Simulation summary

β-Si₃N₄(0001) terminated with 6.0 NH₂/nm² and 6.0 NH/nm², etch step (*N)2(*NH)Si(NH2) + HF(g) + NH3(g) → (*N)(*NH)SiF(NH2) + *NH + NH3(g) (HF breaking the Si-N back bond (to *N), with NH3 as the proton's relay), in-plane supercell area: 1.50 nm2 by rev-vdW-DF2//r2SCAN+rVV10 (remark: not checked against measurements) → total adsorption energy of both molecules before reaction, negative if bound -1.15 eV
InP(100)-(2×2), ending in P dimers with one H each, etch step *In + *PH + HF(g) + H2O(g) → *In-F + *PH-H + H2O(g) (HF splitting its H-F bond over In and PH, with H2O as the proton's relay), in-plane supercell area: 1.39 nm2 by RPBE//r2SCAN+rVV10 (remark: not checked against measurements) → total adsorption energy of both molecules before reaction, negative if bound -0.51 eV, energy change of reaction, separated reactants to products after desorption -0.26 eV, energy of the adsorbed product state with respect to the separated reactants -0.34 eV, E_des of the gaseous product 0.08 eV
amorphous SiO2 with 1.4 free OH per nm², etch step (*O)3Si(OH) + HF(g) + H2O(g) → (*O)2SiF(OH) + *OH + H2O(g) (HF breaking the Si-O back bond, with H2O as the proton's relay), at the Si that starts bonded to O at 1.62, O at 1.63, O at 1.65 and O at 1.66 Å, whose 1.66 Å bond breaks, 1.45 nm² cell by rev-vdW-DF2//r2SCAN+rVV10 (remark: not checked against measurements; a lower adsorbed state, with the proton already passed, may exist; one patch of a glass that a learned potential made; one site of one small amorphous model; the surface is metastable, as it has a lower form) → total adsorption energy of the two co-adsorbed reactants (negative for exothermic adsorption) -1.17 eV
H-terminated Si(100)-(2×1), one H per dimer atom, etch step (*Si)2SiF2 + HF(g) + HF(g) → (*Si)SiF3 + *SiH + HF(g) (HF breaking the Si-Si back bond, with a second HF as the proton's relay; once the site has reacted with 1 HF), in-plane supercell area: 1.18 nm2 by rev-vdW-DF2//r2SCAN+rVV10 (remark: not checked against measurements) → total adsorption energy of both molecules before reaction, negative if bound -0.61 eV